First-principles data

We ran DFT (LDA) on CuNCO (Cm) (ε = +3.6% along [010], all other strain components zero) and found that its calculated smallest direct gap is 2.630 eV.

When B2SbAs (Cm) (+3% uniaxial strain along [100], other dimensions held) is calculated with GLLB-SC, the hole mass (harmonic mean over directions) is 0.278 m_e.

We ran GW (G0W0 from HSE06) on cubic cesium silver indium chloride and found that its calculated smallest direct gap is 3.123 eV.

When zirconium aluminum silicide (Zr6AlSi) (P-6m2) is calculated with mTASK, the reflectance at 589 nm is 51.59 %, the refractive index at 589 nm is 3.496, the extinction coefficient at 589 nm is 2.945, the refractive index at 193 nm is 1.791 and the extinction coefficient at 193 nm is 2.066.

When osmium copper oxide (OsCuO3) (R-3) is calculated with DFT-PBEsol, the density of states within about 0.2 eV of the Fermi level is 0.789 states/eV per atom.

When Cd6Si2NF (Fm-3m) (at the lattice parameters of Ca6Si2NF) is calculated with PBEsol+U, the density of states within about 0.2 eV of the Fermi level is 0.440 states/eV per atom.

We ran hybrid DFT (HSE06) on InGeP (P3m1) (+0.75% biaxial strain in the (0001) plane) and found that its lattice constant a is 4.142 Å, its lattice constant c is 10.12 Å, its density is 4.822 g/cm³, its mean distance to the nearest neighbour is 2.473 Å, its shortest distance from In to its first shell of neighbours is 2.529 Å and its longest distance from In to its first shell of neighbours is 2.659 Å.

When C6H6S6 (P21/c) (pressure: 3 GPa) is calculated with HISS (remark: doubtful), the hole mass (harmonic mean over directions) is 3.759 m_e.

When rubidium hexafluorobromate (R-3m) (at the lattice parameters of CsBrF6) is calculated with hybrid DFT (HSE06), the calculated smallest direct gap is 5.195 eV.

We ran SevenNet-0 (machine-learned potential) on In5As2Sb3 (Immm) and found that its shear modulus (Hill average) is 15.82 GPa, its Young's modulus (Hill average) is 43.19 GPa, its Poisson's ratio (Hill average) is 0.365, its longitudinal speed of sound in a polycrystal is 3.320 km/s, its transverse speed of sound in a polycrystal is 1.530 km/s and its elastic Debye temperature is 171.6 K.

We ran DFT (r2SCAN) on barium bismuth nitride (Ba7Bi3N2) (I4/mmm) and found that its lattice constant a is 5.422 Å, its lattice constant c is 29.64 Å, its density is 6.161 g/cm³ and its mean distance to the nearest neighbour is 3.020 Å.

We ran SOGGA on the Ta-Ru-Co-Al compound TaRuCoAl (Pmmm) and found that its formation energy is -0.45 eV/atom.